According to HSE06 hybrid DFT, BaUTaO6 [P-31c] has a calculated energy gap of 3.57 eV.
At the r2SCAN meta-GGA level, PbPt(PO4)2 [C2/m] shows a calculated energy gap of 1.94 eV.
At the HSE06 hybrid DFT level, C14H22N2Sn [Cmcm] shows a calculated energy gap of 2.52 eV.
At the r²SCAN+rVV10 level, Fr2SeBr6 [Fm-3m] shows a calculated energy gap of 2.04 eV.
At the HSE06 hybrid DFT level, C18H14Cl2OTi [P-1] shows a calculated energy gap of 3.23 eV.
At the r²SCAN+U level, NiGeAsO6 [P-31c] shows a calculated energy gap of 0.00 eV.
According to r2SCAN meta-GGA, AgAu14Al [P4/mmm] has a calculated energy gap of 0.00 eV.
According to HSE06 hybrid DFT, K2PtTe2 [Immm] has a calculated energy gap of 1.47 eV.
According to HSE06 hybrid DFT, K2MgNpSe4 [P2/m] has a calculated energy gap of 2.16 eV.
According to r²SCAN+rVV10, K4AgPu3Se8 [R-3m] has a calculated energy gap of 0.00 eV.
At the r2SCAN meta-GGA level, V7Sn [I4/mmm] shows a calculated energy gap of 0.00 eV.
At the HSE06 hybrid DFT level, CsYMnS3 [Cmcm] shows a calculated energy gap of 3.14 eV.
At the HSE06 hybrid DFT level, Sr2LaCu3O6 [P4/mmm] shows a calculated energy gap of 2.37 eV.
At the HSE06 hybrid DFT level, Li3VO4·8H2O [Pc] shows a calculated energy gap of 5.71 eV.
At the HSE06 hybrid DFT level, Tl2AgBr2Cl2 [Pmm2] shows a calculated energy gap of 0.91 eV.
According to HSE06 hybrid DFT, Ca2YScTe4 [P2/m] has a calculated energy gap of 0.00 eV.